At the DFT-r2SCAN level, BiC₂Zr₄ [R3̄m, rhombohedral] shows a number of 4d electrons per zirconium atom in filled states of 2.9, a zirconium 4d band centre (filled states only, Fermi level at zero) of -2.52 eV, a number of 2p electrons per carbon atom in filled states of 3.3, a carbon 2p band centre (filled states only, Fermi level at zero) of -3.43 eV, a number of 6s electrons per bismuth atom in filled states of 1.7 and a bismuth 6s band centre (filled states only, Fermi level at zero) of -11.82 eV.
At the r2SCAN+rVV10 level, GeRbS₃Tl₂ [C2/m, monoclinic] shows a number of 4p electrons per rubidium atom in filled states of 6.0, a normalized first moment of the occupied Rb 4p projected density of states about the VBM of -10.78 eV, a number of 6s electrons per thallium atom in filled states of 1.9, a normalized first moment of the occupied Tl 6s projected density of states about the VBM of -4.52 eV, a number of 6p electrons per thallium atom in filled states of 0.9 and a number of 4s electrons per germanium atom in filled states of 1.2.
According to DFT-r2SCAN, As₃SSc₆Se₂ [C2/m, monoclinic] has a number of 4p electrons per selenium atom in filled states of 4.8, a selenium 4p band centre (filled states only, Fermi level at zero) of -4.95 eV, a number of 3p electrons per sulfur atom in filled states of 4.8 and a sulfur 3p band centre (filled states only, Fermi level at zero) of -5.29 eV.
At the DFT-r2SCAN level, FeLiSe₃V [P2₁/m, monoclinic] shows a number of 3d electrons per iron atom in filled states of 6.5, an iron 3d band centre (filled states only, Fermi level at zero) of -3.22 eV, a number of 3d electrons per vanadium atom in filled states of 3.7, a vanadium 3d band centre (filled states only, Fermi level at zero) of -1.90 eV, a number of 4p electrons per selenium atom in filled states of 4.7 and a selenium 4p band centre (filled states only, Fermi level at zero) of -3.22 eV.
At the DFT-r2SCAN level, IrAl4Ge [I41/amd] shows a number of 5d electrons per iridium atom in filled states of 8.3, an iridium 5d band centre (filled states only, Fermi level at zero) of -3.47 eV, a number of 3p electrons per aluminum atom in filled states of 1.9, an aluminum 3p band centre (filled states only, Fermi level at zero) of -4.10 eV, a number of 4s electrons per germanium atom in filled states of 1.3 and a germanium 4s band centre (filled states only, Fermi level at zero) of -8.97 eV.
According to DFT-r2SCAN, Ca₂O₆PbZr [R3, rhombohedral] has a number of 2p electrons per oxygen atom in filled states of 5.1 and a normalized first moment of the occupied O 2p projected density of states about the VBM of -1.35 eV.
At the DFT-r2SCAN level, BiGa₅ [Cmmm, orthorhombic] shows a number of 4s electrons per gallium atom in filled states of 1.3, a gallium 4s band centre (filled states only, Fermi level at zero) of -5.37 eV, a number of 4p electrons per gallium atom in filled states of 1.8, a gallium 4p band centre (filled states only, Fermi level at zero) of -3.99 eV, a number of 6s electrons per bismuth atom in filled states of 1.8 and a bismuth 6s band centre (filled states only, Fermi level at zero) of -10.54 eV.
At the DFT-r2SCAN level, AcLiPt₂Sn₂ [P3̄m1, trigonal] shows a number of 5s electrons per tin atom in filled states of 1.4, a tin 5s band centre (filled states only, Fermi level at zero) of -7.83 eV, a number of 5p electrons per tin atom in filled states of 2.8 and a tin 5p band centre (filled states only, Fermi level at zero) of -3.17 eV.
At the DFT-r2SCAN level, AuCaF₆ [P1̄, triclinic] shows a number of 5d electrons per gold atom in filled states of 8.3, a normalized first moment of the occupied Au 5d projected density of states about the VBM of -4.53 eV, a number of 2p electrons per fluorine atom in filled states of 5.6 and a normalized first moment of the occupied F 2p projected density of states about the VBM of -3.08 eV.
According to r2SCAN+rVV10, InS₃Sb [C2/m, monoclinic] has a number of 3p electrons per sulfur atom in filled states of 4.6 and a normalized first moment of the occupied S 3p projected density of states about the VBM of -2.89 eV.
At the DFT-r2SCAN level, Ta4Rh5Ir [P-1] shows a number of 5d electrons per tantalum atom in filled states of 3.8, a tantalum 5d band centre (filled states only, Fermi level at zero) of -3.13 eV, a number of 4d electrons per rhodium atom in filled states of 8.2, a rhodium 4d band centre (filled states only, Fermi level at zero) of -3.23 eV, a number of 5d electrons per iridium atom in filled states of 7.9 and an iridium 5d band centre (filled states only, Fermi level at zero) of -3.67 eV.
At the DFT-r2SCAN level, CuRhScSn [F4̄3m, cubic] shows a number of 3d electrons per scandium atom in filled states of 1.9, a scandium 3d band centre (filled states only, Fermi level at zero) of -2.41 eV, a number of 4d electrons per rhodium atom in filled states of 8.5, a rhodium 4d band centre (filled states only, Fermi level at zero) of -2.52 eV, a number of 3d electrons per copper atom in filled states of 9.7 and a copper 3d band centre (filled states only, Fermi level at zero) of -3.45 eV.